First-principles data

* cubic IrGdK2O6 [Fm-3m, cubic]: r²SCAN DOS(EF) 0.45 per eV per atom
* Sr3Bi2F [Pnma]: r2SCAN+rVV10 DOS(EF) 0.21 per eV per atom
* Eu3Ni4Ga4 [I-43m]: r²SCAN DOS(EF) 0.75 per eV per atom
* ScTiRuIr [F-43m]: r²SCAN DOS(EF) 0.11 per eV per atom
* RhPtSb [F-43m]: r²SCAN DOS(EF) 0.83 per eV per atom
* tetragonal Pt4YSr2Ge3 [P-4m2, tetragonal]: r²SCAN DOS(EF) 0.40 per eV per atom
* rhombohedral CrV4 [R-3m, rhombohedral]: r²SCAN DOS(EF) 1.13 per eV per atom
* tetragonal AlGaFe [I4mm, tetragonal]: r²SCAN DOS(EF) 0.033 per eV per atom
* orthorhombic Ga2PdSrGe [Cmcm, orthorhombic]: r²SCAN DOS(EF) 0.29 per eV per atom
* monoclinic AlZr5 [Cm, monoclinic]: r²SCAN DOS(EF) 0.83 per eV per atom
* monoclinic PtCuS4 [C2/c, monoclinic]: r2SCAN+rVV10 DOS(EF) 0.20 per eV per atom
* tetragonal CuZrMgSc [P4mm, tetragonal]: r²SCAN DOS(EF) 0.95 per eV per atom
* orthorhombic MoW6Nb [Cmmm, orthorhombic]: r²SCAN DOS(EF) 0.39 per eV per atom
* tetragonal Cu8CaP4 [I4/m, tetragonal]: r²SCAN DOS(EF) 0.28 per eV per atom
* orthorhombic Ru6NbTa5 [Immm, orthorhombic]: r²SCAN DOS(EF) 0.63 per eV per atom
* Y5PdAu4 [P4/mmm]: r²SCAN DOS(EF) 0.55 per eV per atom